Within GLLB-SC, AlB<sub>2</sub>N<sub>3</sub> (Cmc2<sub>1</sub>) (at 16 GPa) is found to have a CBM effective mass of 0.87 m_e.
Within GFN1-xTB (tight binding), Si2GeN4 (P21/m) (+3.6% shear strain between [100] and [010]) is found to have a CBM effective mass of 0.96 m_e.
Within mBJ, ordered Al<sub>0.75</sub>In<sub>0.25</sub>N (Cm) (+0.75% uniaxial strain along [010]) is found to have a CBM effective mass of 0.30 m_e.
Within PBE+U, H4NiO2BrCl (Cm) (remark: doubtful) is found to have a CBM effective mass of 2.22 m_e.
Al6As5Sb (Cm) was studied in WC, where its CBM effective mass equals 0.14 m_e.
Te3MoO12 (R-3) was studied in DFT-PBE, where its CBM effective mass equals 0.64 m_e.
ZrSiC2 (P63mc) was studied in DFT-r2SCAN, where its CBM effective mass equals 0.25 m_e.
sodium lanthanum titanate (P4/mmm) was studied in rVV10+U (remark: doubtful), where its CBM effective mass equals 0.72 m_e.
Within DFT-PBEsol, ordered Mg<sub>0.5</sub>Zn<sub>0.5</sub>S<sub>0.5</sub>Se<sub>0.5</sub> (P3m1) is found to have a CBM effective mass of 0.17 m_e.
GeZrO<sub>3</sub> (Amm2) was studied in PW91, where its CBM effective mass equals 0.60 m_e.
BaMgMoWO<sub>8</sub> (I-4) was studied in DFT-r2SCAN, where its CBM effective mass equals 1.73 m_e.
MgSn<sub>3</sub>O<sub>4</sub> (P4mm) was studied in DFT (LDA), where its CBM effective mass equals 0.50 m_e.
HfZr<sub>2</sub>SiO<sub>8</sub> (I-4) (at 20 GPa) was studied in DFT-PBE, where its CBM effective mass equals 1.34 m_e.
Within PBE+D3(BJ), Zn5Se3Te2 (Imm2) (+2% uniaxial strain along [001]) is found to have a CBM effective mass of 0.08 m_e.
Within DFT-r2SCAN, CuGaW<sub>2</sub>O<sub>8</sub> (C2/c) (-1% biaxial strain in the (100) plane) is found to have a CBM effective mass of 1.78 m_e.
wurtzite MgO (P63mc) was studied in DFT-PBE, where its CBM effective mass equals 0.34 m_e.
Within optB88-vdW, Al8Se5S3 (Pm) (+1.6% biaxial strain in the (001) plane) is found to have a CBM effective mass of 0.49 m_e.
Within DFT-PBEsol, Cu<sub>2</sub>ScAlO<sub>4</sub> (C2/m) (-1% uniaxial strain along [010]) is found to have a CBM effective mass of 0.68 m_e.
Within DFT-r2SCAN, ordered In<sub>0.5</sub>Al<sub>1.5</sub>O<sub>3</sub> (R3) is found to have a CBM effective mass of 0.39 m_e.
Within DFT (LDA), SnGe2SiO8 (Cmmm) is found to have a CBM effective mass of 0.26 m_e.
Within PBEsol+D3(BJ), LiInO2 (I41/amd) (at 5 GPa) is found to have a CBM effective mass of 0.31 m_e.
Within DFT-PBE, ordered Cd<sub>0.5</sub>Mg<sub>0.5</sub>CS<sub>3</sub> (R-3) (+0.5% biaxial strain in the (0001) plane) is found to have a CBM effective mass of 0.51 m_e.
GaSc<sub>4</sub>Al<sub>2</sub>N<sub>7</sub> (I4mm) (+2.25% biaxial strain in the (110) plane, other dimensions held) was studied in DFT-PBE, where its CBM effective mass equals 0.26 m_e.
Within mBJ, ordered Hf<sub>0.5</sub>Zr<sub>0.5</sub>GeO<sub>4</sub> (P2) (+3.38% shear strain between [010] and [001]) (remark: doubtful) is found to have a CBM effective mass of 1.42 m_e.
Within r2SCAN+rVV10, ordered Zn<sub>0.5</sub>Cd<sub>0.5</sub>Ge<sub>0.5</sub>Si<sub>0.5</sub>O<sub>3</sub> (R3) is found to have a CBM effective mass of 0.28 m_e.
Mg<sub>3</sub>FeSi<sub>2</sub>O<sub>8</sub> (Pmc2<sub>1</sub>) was studied in DFT-PBEsol (remark: doubtful: the gap is so narrow that the bands may be inverted), where its CBM effective mass equals 4.18 m_e.
Within DFT-PBE, K<sub>2</sub>TaSbO<sub>6</sub> (Fm-3m) is found to have a CBM effective mass of 0.35 m_e.
B<sub>2</sub>NP (R3m) was studied in DFT (LDA) (remark: doubtful: the gap is so narrow that the bands may be inverted), where its CBM effective mass equals 0.40 m_e.
Within DFT (LDA), lanthanum scandate (R-3c) (at 6 GPa) is found to have a CBM effective mass of 1.01 m_e.
Within DFT-PBE, ordered Sc<sub>0.5</sub>Al<sub>0.25</sub>Ga<sub>0.25</sub>N (P-1) (P-1 order with 80% unlike pairs) is found to have a CBM effective mass of 0.41 m_e.
ordered Zr<sub>0.25</sub>Ti<sub>0.75</sub>O<sub>2</sub> (P2) (-0.8% uniaxial strain along [001]) was studied in GFN1-xTB (tight binding) (remark: doubtful), where its CBM effective mass equals 4.70 m_e.
Within DFT-r2SCAN, Ge<sub>4</sub>ScBi<sub>3</sub>Te<sub>10</sub> (Pm) is found to have a CBM effective mass of 0.17 m_e.